Simulation summary

amorphous ternary oxide containing indium and zinc in a mole ratio of 1 to 1, O atom (bonded to 3 In and 1 Zn; 3.50 Å from the defect) at an O vacancy holding two H (charge +2; as one H on metal and a hydroxyl; the missing O was bonded to 3 In and 1 Zn; nearest metals Zn at 1.8 Å, In at 2.2 Å, In at 2.3 Å, In at 2.8 Å and In at 3.0 Å); LAK on r2SCAN geometries (remark: such values missed their lab check; a learned potential made the glass); C_Q (e²qQ/h) of ¹⁷O 2.80 MHz
gas-phase dissociation Mg(NMe2)2 → Mg(NMe2) + NMe2; CCSD(T)//ωB97X-D3(BJ) (remark: not checked against measurements); D_0 2.96 eV
interstitially incorporated Ni in amorphous Al2SiO5, defect charge 0, ensemble average over cells; DFT-r2SCAN (remark: a learned potential made the glass); atoms-in-molecules charge of Ni at the migration TS 0.12 e; total magnetic moment at the transition state of migration 0.0 Bohr magnetons; d_min(Ni–X), X = any atom, migration saddle point 1.90 angstrom; host strain energy at the saddle point of the hop 1.10 eV
AlN(10-10) clean surface, reaction In(CH3)3(g) → In(CH3)2* + CH3* (dissociative adsorption; In(CH3)2 goes to the N atom and CH3 to the Al atom) at two top atoms that face each other across a trough (bare Al and bare N), 1.23 nm² simulation cell; ωB97M-V//r2SCAN+rVV10 (remark: not checked against measurements); binding energy before reaction (negative if bound) -2.37 eV; E_rxn (product vs. separated reactants) -2.60 eV
Rh (#225), brittle cleavage along a (111) sheet of Ta solutes occupying Rh lattice sites, 1 Ta per 4 primitive in-plane unit cells (planar density 4.0 × 10¹⁴ cm⁻²), electrically neutral cell, fracture plane between layers initially 2.19 Å apart; RPBE on rescaled r2SCAN geometries (remark: the same calculation in r2SCAN missed its lab check; may be of another magnetic state); segregation energy per Ta atom from the bulk to the relaxed fracture surface (negative for an embrittler) 0.52 eV; relaxed (W_sep − W_sep,pure)/W_sep,pure 8.9 %
α-cristobalite SiO2(101) slab terminated by 4.9 single Si–OH groups per nm² of surface, etch step (*CH2)2(*O)SiF + H2O(g) → (*CH2)2SiF(OH) + *OH (H2O breaking the Si-O back bond; CH2 in place of two of the site's O neighbours), lateral cell size: 1.63 nm²; transition-state theory on r2SCAN+rVV10 (remark: this method missed its lab check on barriers); log10 of the rate of passage through the TS in s⁻¹ per free site from the gas-phase reactant at 1 Torr and 250 °C -9.6; log10 of the rate of passage through the TS in s⁻¹ per free site from the gas-phase reactant at 1 Torr and 600 °C -5.0; log10 of the elementary-step rate constant in s⁻¹ from the adsorbed state at T = 25 °C -18.5; log10 of the elementary-step rate constant in s⁻¹ from the adsorbed state at T = 250 °C -5.6; log10 of the elementary-step rate constant in s⁻¹ from the adsorbed state at T = 600 °C 1.2
one Mg atom filling a single Si vacancy 2.6 Å beneath the Si/Ti-terminated (0001) facet of Ti5Si3; RPBE on rescaled rev-vdW-DF2 geometries (remark: the same calculation in rev-vdW-DF2 missed its lab check on pure metals; run without spin, though it may be magnetic); E_f(Mg_Si) with respect to solid Mg and Si 3.18 eV
monoclinic ZrO2, space group P21/c, with Sn substituted on 6.25% of the cation sublattice, Zr30Sn2O64 SQS supercell, one configuration, matched to the polar phase's (001) plane at 0% biaxial strain, own lowest-energy orientation; r2SCAN+rVV10; density ρ 5.965 g/cc; effective frequency of the polar phonons 348 cm⁻¹
reaction Ru(C6H6)(chd)* → Ru(cyclo[CH2CHCHCHCHCH])(C6H6)* + H* on Al/Ru-terminated RuAl(110), chd: 1,3-cyclohexadiene; RPBE//rev-vdW-DF2 (remark: this method puts whole depositions too far uphill; an adsorbate's ring lies on the surface, and has nearly left its metal); Δ_rE for separately adsorbed species -0.72 eV
interstitially incorporated Cd in amorphous Si3N4, charge state 0, ground-state site in each structural model, averaged over models; r2SCAN+rVV10 on r2SCAN geometries (remark: not checked against measurements; a learned potential made the glass; the guest binds to a flaw of the glass in some cells); solution energy relative to bulk Cd 0.97 eV; solution energy relative to a free Cd atom -0.36 eV
rhombohedral perovskite LaAlO3, Ag in an interstitial position (Ag_i); DD-RSH-CAM (remark: a further charge may be stable; a lower state may be missing; this method missed its lab check); highest stable charge state 3 e
gas-phase ligand exchange Sc(acac)3 + AlH3 → ScH(acac)2 + AlH2(acac), acac: acetylacetonate; r2SCAN-D4//ωB97X-D3(BJ) (remark: not checked against measurements); ΔH of reaction at 298 K -11.2 kJ mol⁻¹
the fourth transition state in the aqueous cleavage of the Si-N bond of Si(NH2)F2-NHSiH3 (a cluster model of silicon nitride) by F⁻ with NH4⁺, 3 further explicit waters, etchant at 1 mol/L, its parts already together, associative path; at this point: H transfer; ωB97M-V/SMD//B3LYP-D4; Si(central)–N(leaving) Wiberg index 0.54; central Si atomic charge (IAO) 1.90 e; IAO charge on the leaving N -1.05 e
GeSe2 with an amorphous structure, one Ne atom, solute at rest in its lowest-energy site in one amorphous cell, centred 3.64 Å from the nearest atom of the solute-free host, minimum solute–host separation r(Ne–Se) = 3.65 Å; r2SCAN+rVV10 (remark: a learned potential made the glass); Bader atomic charge Q(Ne) -0.02 e; Δr_max of the host atoms 0.03 angstrom; strain energy of the glass network 0.00 eV
the third transition state in the aqueous cleavage of the Al-P bond of AlCl2(H2O)-PH2 (a cluster model of AlP) by HBr, 3 further explicit waters, etchant at 1 mol/L, its parts already together, a path on which the metal first binds the new group; at this point: Al-P breaks; ωB97M-V/SMD//B3LYP-D4; Al(central)–P(leaving) Wiberg index 0.18; central Al atomic charge (IAO) 0.99 e; IAO charge on the leaving P 0.11 e
hydroxylated α-phase Al2O3(0001) slab with 5.1 on-top OH and 5.1 bridging OH per nm², reaction O-H* + SiH(NMe2)3 → O-SiH(NMe2)2* + HNMe2 (first ligand exchange), 1.37 nm² simulation cell; transition-state theory on ωB97M-V//r2SCAN+rVV10 (remark: r2SCAN+rVV10 missed its lab check on barriers; a lower path may exist); log10 k_ads→TS (k in s⁻¹) at 100 °C -1.1; log10 k_ads→TS (k in s⁻¹) at 200 °C 1.8; log10 k_ads→TS (k in s⁻¹) at 300 °C 3.7; log10 k_ads→TS (k in s⁻¹) at 400 °C 5.0
GeSe with an amorphous structure, reaction Ge-Se + CH3OH → Ge-OCH3 + H-Se of one molecule with one Ge-Se bond, for one 2.36 Å Ge–Se bond chosen for its low-energy transition state, attacked Ge coordinated by 4 Se, leaving Se by 2 Ge, Ge–Se–Ge angle 97°; PBE0-D3(BJ) on r2SCAN+rVV10 geometries (remark: a learned potential made the glass; a higher saddle may lie on the way); calculated E_LUMO − E_HOMO at Γ for the TS cell 2.02 eV
amorphous ternary oxide containing indium and gallium in a mole ratio of 1 to 5, O atom (bonded to 3 Ga at 1.87 to 1.90 Å), pristine, quenched model 5; r2SCAN with semicore states (remark: such values missed their lab check; a learned potential made the glass); C_Q (e²qQ/h) of ¹⁷O 5.62 MHz
fluorinated monoclinic ZrO2(-111), with 18.0 F per nm², top Zr atom (originally bonded to 6 F; already out on the surface, 6.4 Å from its lattice site) carrying 1 tfac (the surface has 1 F fewer; tfac = trifluoroacetylacetonate), in a rebuilt form of the surface, 1.33 nm² cell; r2SCAN+rVV10 (remark: the surface has many rebuilt forms, and lower ones may exist; the surface is metastable, as it has a lower form); net Bader charge on the Zr atom 2.82 e; total ligand charge by Bader partitioning -0.54 e; outward displacement Δz of the zirconium atom -0.13 angstrom; minimum bond length of the Zr atom to the surface 2.07 angstrom; remaining back-bond count of the Zr atom to the surface 3
amorphous In-Ga-Zn-O (In:Ga:Zn = 3:1:2), O atom (neighbours Zn at 2.03 Å (which has 3 O), In at 2.15 Å (5 O), Zn at 2.16 Å (4 O), In at 2.26 Å (5 O); 2.55 Å from the defect) at an O vacancy holding one H (charge -1; as H on metal; the missing O was bonded to 1 In and 3 Zn; nearest metals Zn at 1.7 Å, Zn at 1.9 Å, In at 2.0 Å, Zn at 2.1 Å and Zn at 3.3 Å); LAK ΔSCF on r2SCAN geometries (remark: not checked against measurements; a learned potential made the glass; it may ionize in a larger cell; metals trap two of the electrons, and in HSE06 such forms are almost never as stable as charge +1; without the cell's charged background, about 0.2 eV higher per unit of positive charge); O 1s core-level binding energy shift relative to the O average in the defect-free film -0.34 eV
c-BN, H-Si pair (H_i–Si_B), charge +1, spin 1/2, about C3v symmetry, nucleus: N with 3 B at 1.56 to 1.59 Å and 1 Si at 1.70 Å, 1.97 Å from the atom with the most spin, mean of 3 alike; r2SCAN on HSE06 geometries (remark: this charge is never the stable one; in a test radical the isotropic part was over 25% off the all-electron value); ¹⁴N Fermi contact hyperfine constant 16.0 MHz; axial part b of the ¹⁴N hyperfine interaction (A∥ = a_iso + 2b) 3.53 MHz
Ru2Al3 (#139), In diffusion via vacancies, substitutional on the Al site, paired with an Al vacancy, chemical potentials limited by the elemental phases or spontaneous vacancy formation, competing compounds neglected; optB86b-vdW on r2SCAN geometries (remark: the same calculation in r2SCAN missed its lab check; an upper bound; diffusion in real samples may be far faster); Ru-rich activation energy for diffusion via equilibrium vacancies 2.93 eV; Al-rich activation energy for diffusion via equilibrium vacancies 4.04 eV
monoclinic As2Se3, Ag in an interstitial position (Ag_i); DFT-HSE06 (remark: a lower state may be missing; this method missed its lab check); highest stable charge state 1 e; lowest stable net charge -1 e
gaseous W(CO)4(PMe3), name: tetracarbonyl(trimethylphosphine)tungsten; ωB97M-V//ωB97X-D3(BJ); W 5d component of the MO emptied upon vertical ionization 66 %; O 2p component of the MO emptied upon vertical ionization 18 %; C 2p component of the MO emptied upon vertical ionization 13 %; rms radius of the orbital vacated by ionization without geometry relaxation 1.9 angstrom
In-substituted tetragonal MoSi2(110) (one Mo site, 0.1 Å below the Mo/Si-terminated surface), In shifts off the site during geometry optimization; BEEF-vdW on rescaled rev-vdW-DF2 geometries (remark: the same calculation in rev-vdW-DF2 missed its lab check on pure metals); substitutional incorporation energy (In source: gaseous InH3 minus 3/2 H2, Mo sink: crystalline Mo) -0.51 eV; segregation energy E_seg with respect to the same type of site at a depth of 4.6 Å (negative if this site is favoured) -3.76 eV
ligand-exchange pathway from GaF3 + SiH2I2 to GaF2I + SiH2FI in the gas phase; transition-state theory with Eckart tunneling on r2SCAN-D4//ωB97X-D3(BJ) (remark: not checked against measurements; overstated, as the saddle lies below the reactants); log10(k_∞/cm³ molecule⁻¹ s⁻¹) at 100 °C -9.6; log10(k_∞/cm³ molecule⁻¹ s⁻¹) at 200 °C -9.9; log10(k_∞/cm³ molecule⁻¹ s⁻¹) at 300 °C -10.4; log10(k_∞/cm³ molecule⁻¹ s⁻¹) at 400 °C -10.9
MoC (#187), In solute, chemical potentials bounded by the elemental phases or spontaneous vacancy formation, competing compounds not considered; PBEsol on r2SCAN geometries (remark: the same calculation in r2SCAN missed its lab check; this route is in doubt); equilibrium activation energy for diffusion by the Mo vacancy mechanism, relative to its most stable site (Mo-rich limit) 9.19 eV; Mo-rich equilibrium activation enthalpy of diffusion via V_C, with its most stable site as the zero of energy 7.29 eV; C-rich equilibrium activation enthalpy of diffusion via V_Mo, with its most stable site as the zero of energy 8.74 eV; equilibrium activation energy for diffusion by the C vacancy mechanism, relative to its most stable site (C-rich limit) 8.64 eV
Nb2O5 with an amorphous structure, reaction Nb-O + H2S → Nb-SH + H-O of one molecule with one Nb-O bond, for one representative 1.94 Å Nb–O bond, attacked Nb coordinated by 7 O, leaving O by 2 Nb, Nb–O–Nb angle 166°; PBE0-D3(BJ) on r2SCAN+rVV10 geometries (remark: the same calculation in r2SCAN+rVV10 missed its lab check on reaction energies; a learned potential made the glass; other bonds change too; the search is unsure in glasses with a metal; the attacked bond doesn't fully break); net reaction energy E_rxn (reference: molecule in vacuum and empty glass matrix, negative values favorable) 0.19 eV
rearranged form of bare monoclinic ZrO2(001), after replacing 0.9 O per nm² by S, reaction O(surface) + H2S(g) → S(surface) + H2O(g), in-plane supercell area: 1.07 nm2; RPBE//r2SCAN+rVV10 (remark: not checked against measurements); avg. reaction energy, zero to current coverage -0.08 eV
one In atom on free-standing pristine monolayer 1H-WSe2, at 2% biaxial tension, where it lands, in a periodic sheet of 81 atoms; r2SCAN+rVV10 (remark: the spin state depends on the k-mesh); HOMO energy referenced to vacuum at the atom-bearing face -3.71 eV; lowest unoccupied level relative to vacuum on the atom side -3.63 eV
interstitial H near the SiO2/Si0.75Ge0.25(001) interface, with Si0.75Ge0.25 strained to match Si, 1.0 Å deep in the amorphous SiO2 measured from interface #2, number of bonds: 1 to O for charge +1 e, 1 to Si for charge -1 e; DFT-r2SCAN (remark: one site in one model; a metastable level in HSE06; its rebonding leaves an atom further out short of a bond; the same calculation in HSE06 missed its lab check); thermodynamic charge transition level ε(+1/0) referenced to the Si0.75Ge0.25 valence band maximum 0.29 eV; thermodynamic charge transition level ε(0/-1) referenced to the Si0.75Ge0.25 valence band maximum 0.48 eV
gaseous SnCl2(NMe2), name: dichloro(dimethylamido)tin; CCSD(T)//ωB97X-D3(BJ) (remark: not checked against measurements; the ion is at best metastable); IP_ad 7.87 eV